Simulation summary

[r2SCAN] SnZn₈Sr₄GeSi₆ (I4̄2m), pressure: 7.5 GPa: average DOS within approximately ±0.4 eV of the Fermi level = 0.154 states/eV per atom
[PBEsol] AuFeSb₄ (P2/m), (001) in-plane biaxial strain of +3%, no out-of-plane cell relaxation: average DOS within approximately ±0.2 eV of the Fermi level = 0.603 states/eV per atom, energy relative to the unstrained structure = 25.39 meV/atom, mean in-plane stress σ∥ (positive = tensile) = 5.591 GPa